Q: What does r2SCAN give for an O atom (bonded to 2 In and 1 Ga; 2.59 Å from the defect) at an O vacancy (charge +2; the missing O was bonded to 1 In and 2 Ga; nearest metals Ga at 2.1 Å, Ga at 2.3 Å, In at 2.4 Å, Ga at 3.1 Å and Ga at 3.2 Å) in a-In-Ga-O (cation ratio In:Ga = 1:5) (remark: such values missed their lab check; a learned potential made the glass; includes a lasting rearrangement of the glass)?
A: The ¹⁷O C_Q is 4.69 MHz and the EFG asymmetry parameter η is 0.62.

Task: estimate the r2SCAN result for an O atom (neighbours In at 2.05 Å (which has 7 O), In at 2.09 Å (5 O), Ga at 2.11 Å (5 O), In at 2.14 Å (5 O); 2.52 Å from the defect) at interstitial H (charge -1; as H on metal; nearest metals Ga at 1.6 Å, In at 2.1 Å, In at 2.6 Å, In at 3.2 Å and In at 3.5 Å) in a-In-Ga-O (cation ratio In:Ga = 2:1) (remark: such values missed their lab check; a learned potential made the glass; usually not the lowest form at this charge).
Answer: ¹⁷O C_Q 2.16 MHz and EFG asymmetry parameter η 0.51

Q: What does LAK on r²SCAN geometries give for an O atom (bonded to 2 In and 1 Ga; to 3 In and 1 Ga without the defect; 3.18 Å from the defect) at interstitial H (charge +1; as a hydroxyl; nearest metals Zn at 2.3 Å, Zn at 2.5 Å, In at 2.6 Å, In at 2.8 Å and In at 2.8 Å) in amorphous In-Ga-Zn oxide (In:Ga:Zn = 3:1:1) (remark: such values missed their lab check; a learned potential made the glass; includes a lasting rearrangement of the glass)?
A: The ¹⁷O C_Q is 4.33 MHz.

Q: What does r2SCAN give for an O atom (bonded to 3 Ga at 1.84 to 1.94 Å) in a-In-Ga-O (cation ratio In:Ga = 1:1) (defect-free quenched configuration #8) (remark: such values missed their lab check; a learned potential made the glass)?
A: The ¹⁷O C_Q is 4.69 MHz and the EFG asymmetry parameter η is 0.69.

Task: estimate the HSE06 on r²SCAN geometries result for an O atom (bonded to 1 In and 2 Ga; 1.92 Å from the defect) at an O vacancy with one H 2.5 Å away (charge +1; as H on metal; the missing O was bonded to 3 Ga; the metals nearest to the vacant site are Ga at 1.8 Å, Ga at 2.2 Å, Ga at 2.3 Å, Zn at 2.8 Å and Ga at 3.1 Å) in amorphous In-Ga-Zn oxide (In:Ga:Zn = 1:4:1) (remark: such values missed their lab check; a learned potential made the glass).
Answer: ¹⁷O C_Q 5.83 MHz

Task: estimate the r2SCAN result for an O atom (bonded to 4 In; 3.52 Å from the defect) at interstitial H (charge -1; as a hydroxyl; nearest metals Zn at 2.4 Å, In at 2.6 Å, In at 2.6 Å, In at 2.7 Å and In at 2.9 Å) in a-In-Zn-O (cation ratio In:Zn = 5:1) (remark: such values missed their lab check; a learned potential made the glass; metals trap two of the electrons, and in HSE06 such forms are almost never as stable as charge +1; includes a lasting rearrangement of the glass).
Answer: ¹⁷O C_Q 3.17 MHz and EFG asymmetry parameter η 0.87

Task: estimate the LAK on r²SCAN geometries result for an O atom (bonded to 3 Ga; 3.42 Å from the defect) at an O vacancy holding one H (charge -1; as H on metal; the missing O was bonded to 3 Ga and 1 Zn; nearest metals Ga at 1.6 Å, Ga at 1.7 Å, Ga at 2.3 Å, Zn at 2.6 Å and Ga at 3.4 Å) in a-Ga-Zn-O (cation ratio Ga:Zn = 5:1) (remark: such values missed their lab check; a learned potential made the glass; metals trap two of the electrons).
Answer: ¹⁷O C_Q 4.74 MHz

Task: estimate the r2SCAN result for an O atom (bonded to 3 Ga; 3.88 Å from the defect) at interstitial H (charge -1; as a hydroxyl; nearest metals Ga at 2.5 Å, Ga at 2.6 Å, Ga at 2.9 Å, Ga at 3.2 Å and Ga at 3.2 Å) in amorphous Ga2O3 (remark: such values missed their lab check; a learned potential made the glass; it may ionize in a larger cell; metals trap two of the electrons).
Answer: ¹⁷O C_Q 3.80 MHz and EFG asymmetry parameter η 0.57

Q: What does r2SCAN give for an O atom (bonded to 2 In and 1 Ga; 2.42 Å from the defect) at interstitial H (charge +1; as a hydroxyl; nearest metals Ga at 2.5 Å, In at 2.6 Å, In at 2.6 Å, In at 2.8 Å and Zn at 3.2 Å) in amorphous InGaZnO_x (In/Ga/Zn molar ratio 2/3/1) (remark: such values missed their lab check; a learned potential made the glass; includes a lasting rearrangement of the glass)?
A: The ¹⁷O C_Q is 4.49 MHz and the EFG asymmetry parameter η is 0.16.

Q: What does LAK on r²SCAN geometries give for an O atom (bonded to 2 In and 2 Zn; to 2 In and 3 Zn without the defect; 3.72 Å from the defect) at interstitial H (charge -1; as a hydroxyl; nearest metals In at 2.4 Å, In at 2.6 Å, Zn at 2.7 Å, Zn at 2.7 Å and In at 2.8 Å) in amorphous In-Zn oxide (In:Zn = 2:1) (remark: such values missed their lab check; a learned potential made the glass; it may ionize in a larger cell; metals trap two of the electrons, and in HSE06 such forms are almost never as stable as charge +1)?
A: The ¹⁷O C_Q is -1.79 MHz.

Task: estimate the r2SCAN result for an O atom (bonded to 1 In and 2 Ga; 2.96 Å from the defect) at interstitial H (charge -1; as H on metal; nearest metals In at 1.9 Å, Ga at 1.9 Å, Zn at 2.0 Å, Ga at 3.1 Å and Ga at 3.3 Å) in amorphous InGaZnO_x (In/Ga/Zn molar ratio 1/3/2) (remark: such values missed their lab check; a learned potential made the glass; usually not the lowest form at this charge).
Answer: ¹⁷O C_Q -2.35 MHz and EFG asymmetry parameter η 0.82

Task: estimate the HSE06 on r²SCAN geometries result for an O atom (bonded to 1 In and 4 Zn; to 2 In and 2 Zn without the defect; 3.71 Å from the defect) at interstitial H (charge -1; as a hydroxyl; nearest metals Zn at 2.2 Å, Zn at 2.4 Å, In at 2.5 Å, Zn at 2.7 Å and In at 2.7 Å) in amorphous InGaZnO_x (In/Ga/Zn molar ratio 5/1/6) (remark: such values missed their lab check; a learned potential made the glass; it may ionize in a larger cell; metals trap two of the electrons, and in HSE06 such forms are almost never as stable as charge +1).
Answer: ¹⁷O C_Q 3.37 MHz

Q: What does HSE06 on r²SCAN geometries give for an O atom (bonded to 3 In and 1 Zn; 3.26 Å from the defect) at an O vacancy (charge +2; the missing O was bonded to 2 In, 1 Ga and 1 Zn; nearest metals Zn at 2.0 Å, Ga at 2.5 Å, In at 2.6 Å, In at 2.7 Å and Ga at 2.8 Å) in amorphous In-Ga-Zn oxide (In:Ga:Zn = 2:1:2) (remark: such values missed their lab check; a learned potential made the glass)?
A: The ¹⁷O C_Q is -3.13 MHz.

Q: What does r2SCAN give for an O atom (bonded to 3 In and 1 Ga at 1.82 to 2.44 Å) in a-In-Ga-O (cation ratio In:Ga = 3:1) (defect-free quenched configuration #8) (remark: such values missed their lab check; a learned potential made the glass)?
A: The ¹⁷O C_Q is 2.96 MHz and the EFG asymmetry parameter η is 0.56.

Task: estimate the r2SCAN result for an O atom (bonded to 1 Ga and 3 Zn; 2.64 Å from the defect) at an O vacancy with one H 2.3 Å away (charge -1; as H on metal; the missing O was bonded to 2 Ga and 1 Zn; the metals nearest to the vacant site are Ga at 1.6 Å, Ga at 1.8 Å, Zn at 2.5 Å, Zn at 2.9 Å and Zn at 3.3 Å) in a-Ga-Zn-O (cation ratio Ga:Zn = 1:5) (remark: such values missed their lab check; a learned potential made the glass; metals trap two of the electrons, and in HSE06 such forms are almost never as stable as charge +1).
Answer: ¹⁷O C_Q -0.78 MHz and EFG asymmetry parameter η 0.61

Q: What does LAK on r²SCAN geometries give for an O atom (bonded to 2 In and 2 Zn; to 2 In and 1 Zn without the defect; 3.89 Å from the defect) at interstitial H (charge -1; as a hydroxyl; nearest metals Zn at 2.5 Å, In at 2.5 Å, Zn at 2.5 Å, Zn at 2.6 Å and In at 2.7 Å) in amorphous InGaZnO_x (In/Ga/Zn molar ratio 2/1/3) (remark: such values missed their lab check; a learned potential made the glass; it may ionize in a larger cell; metals trap two of the electrons, and in HSE06 such forms are almost never as stable as charge +1)?
A: The ¹⁷O C_Q is 2.93 MHz.

Task: estimate the r2SCAN result for an O atom (bonded to 2 Ga and 1 Zn; 3.65 Å from the defect) at interstitial H (charge +1; as a hydroxyl; nearest metals Ga at 2.3 Å, Ga at 2.4 Å, Ga at 2.6 Å, Zn at 2.6 Å and Zn at 3.0 Å) in amorphous Ga-Zn oxide (Ga:Zn = 2:1) (remark: such values missed their lab check; a learned potential made the glass).
Answer: ¹⁷O C_Q 4.55 MHz and EFG asymmetry parameter η 0.24

Q: What does r2SCAN give for an O atom (bonded to 2 In and 1 Ga; 3.35 Å from the defect) at an O vacancy holding one H (charge +1; as H on metal; the missing O was bonded to 3 In; nearest metals In at 2.1 Å, In at 2.2 Å, In at 2.2 Å, In at 3.0 Å and In at 3.5 Å) in amorphous In-Ga-Zn oxide (In:Ga:Zn = 4:1:1) (remark: such values missed their lab check; a learned potential made the glass)?
A: The ¹⁷O C_Q is 5.83 MHz and the EFG asymmetry parameter η is 0.43.

Q: What does HSE06 on r²SCAN geometries give for an O atom (bonded to 1 In, 1 Ga and 1 Zn; 3.37 Å from the defect) at two interstitial H from a split H2 (charge 0; as one H on metal and a hydroxyl; the metals nearest to either H are Zn at 1.7 Å, Zn at 1.7 Å, Zn at 2.3 Å, Ga at 2.4 Å and Ga at 2.6 Å) in amorphous InGaZnO4 of low density (5.53 g/cm³) (remark: such values missed their lab check; a learned potential made the glass)?
A: The ¹⁷O C_Q is 5.03 MHz.

Task: estimate the r2SCAN result for an O atom (bonded to 3 In at 2.06 to 2.17 Å) in amorphous In2O3 (defect-free, quenched sample 6) (remark: such values missed their lab check; a learned potential made the glass).
Answer: ¹⁷O C_Q 4.69 MHz and EFG asymmetry parameter η 0.49

Q: What does HSE06 on r²SCAN geometries give for an O atom (bonded to 2 Ga and 1 Zn; 2.98 Å from the defect) at an O vacancy (charge 0; the missing O was bonded to 1 Ga and 2 Zn; nearest metals Ga at 1.5 Å, Zn at 1.6 Å, Zn at 1.8 Å, Zn at 2.9 Å and Zn at 3.8 Å) in a-Ga-Zn-O (cation ratio Ga:Zn = 1:1) (remark: such values missed their lab check; a learned potential made the glass)?
A: The ¹⁷O C_Q is 5.34 MHz.

Task: estimate the HSE06 on r²SCAN geometries result for an O atom (bonded to 1 In and 3 Zn; 2.56 Å from the defect) at an O vacancy holding two H (charge 0; as two H on metals; the missing O was bonded to 2 In and 1 Zn; nearest metals Zn at 1.8 Å, In at 1.9 Å, In at 2.4 Å, In at 3.1 Å and Zn at 3.6 Å) in a-In-Zn-O (cation ratio In:Zn = 1:2) (remark: such values missed their lab check; a learned potential made the glass; the sign means little, as η is near 1).
Answer: ¹⁷O C_Q -1.48 MHz

Q: What does HSE06 on r²SCAN geometries give for an O atom (bonded to 1 In and 2 Ga; 3.17 Å from the defect) at interstitial H (charge -1; as a hydroxyl; nearest metals Ga at 2.5 Å, Ga at 2.6 Å, In at 2.6 Å, Ga at 2.8 Å and In at 2.8 Å) in a-In-Ga-O (cation ratio In:Ga = 1:2) (remark: such values missed their lab check; a learned potential made the glass; metals trap two of the electrons, and in HSE06 such forms are almost never as stable as charge +1; includes a lasting rearrangement of the glass)?
A: The ¹⁷O C_Q is 5.68 MHz.

Task: estimate the LAK on r²SCAN geometries result for an O atom (bonded to 1 Ga and 2 Zn; 3.74 Å from the defect) at an O vacancy holding one H (charge +1; as H on metal; the missing O was bonded to 2 In and 1 Ga; nearest metals In at 1.9 Å, In at 2.1 Å, Ga at 2.7 Å, Ga at 3.1 Å and Ga at 3.4 Å) in amorphous InGaZnO_x (In/Ga/Zn molar ratio 3/2/1) (remark: such values missed their lab check; a learned potential made the glass).
Answer: ¹⁷O C_Q 5.06 MHz

Q: What does r2SCAN give for an O atom (bonded to 3 In; 3.07 Å from the defect) at an O vacancy holding one H (charge -1; as H on metal; the missing O was bonded to 1 In and 2 Zn; nearest metals Zn at 1.8 Å, In at 2.4 Å, Zn at 2.4 Å, In at 3.4 Å and Zn at 3.7 Å) in a-In-Zn-O (cation ratio In:Zn = 1:1) (remark: such values missed their lab check; a learned potential made the glass; it may ionize in a larger cell; metals trap two of the electrons, and in HSE06 such forms are almost never as stable as charge +1)?
A: The ¹⁷O C_Q is 5.83 MHz and the EFG asymmetry parameter η is 0.24.

Q: What does LAK on r²SCAN geometries give for an O atom (bonded to 1 In, 1 Ga and 1 Zn; 3.17 Å from the defect) at an O vacancy (charge +2; the missing O was bonded to 2 Ga and 1 Zn; nearest metals Zn at 2.1 Å, Ga at 2.3 Å, Ga at 2.9 Å, Ga at 3.0 Å and Zn at 3.7 Å) in amorphous InGaZnO_x (In/Ga/Zn molar ratio 1/2/1) (remark: such values missed their lab check; a learned potential made the glass; the sign means little, as η is near 1)?
A: The ¹⁷O C_Q is -4.56 MHz.

Q: What does HSE06 on r²SCAN geometries give for an O atom (bonded to 1 In and 3 Zn; 2.96 Å from the defect) at interstitial H (charge -1; as H on metal; nearest metals Zn at 1.6 Å, Zn at 1.9 Å, In at 2.2 Å, Zn at 3.0 Å and Zn at 3.1 Å) in amorphous In-Zn oxide (In:Zn = 1:3) (remark: such values missed their lab check; a learned potential made the glass; usually not the lowest form at this charge)?
A: The ¹⁷O C_Q is -4.17 MHz.

Q: What does LAK on r²SCAN geometries give for an O atom (bonded to 3 In; 3.19 Å from the defect) at interstitial H (charge +1; as a hydroxyl; nearest metals In at 2.5 Å, In at 2.5 Å, Ga at 2.5 Å, Ga at 2.5 Å and In at 2.9 Å) in amorphous InGaZnO_x (In/Ga/Zn molar ratio 2/1/1) (remark: such values missed their lab check; a learned potential made the glass)?
A: The ¹⁷O C_Q is 5.24 MHz.

Q: What does HSE06 on r²SCAN geometries give for an O atom (bonded to 2 In and 1 Ga; 3.45 Å from the defect) at an O vacancy with one H 2.8 Å away (charge -1; as H on metal; the missing O was bonded to 3 In; the metals nearest to the vacant site are In at 1.9 Å, In at 2.0 Å, In at 2.5 Å, In at 3.1 Å and In at 3.2 Å) in amorphous InGaZnO_x (In/Ga/Zn molar ratio 4/2/3) (remark: such values missed their lab check; a learned potential made the glass; metals trap two of the electrons, and in HSE06 such forms are almost never as stable as charge +1)?
A: The ¹⁷O C_Q is 5.41 MHz.

Task: estimate the r2SCAN result for an O atom (bonded to 1 Ga and 2 Zn at 1.83 to 2.01 Å) in a-Ga-Zn-O (cation ratio Ga:Zn = 1:2) (defect-free quenched configuration #6) (remark: such values missed their lab check; a learned potential made the glass).
Answer: ¹⁷O C_Q 3.95 MHz and EFG asymmetry parameter η 0.69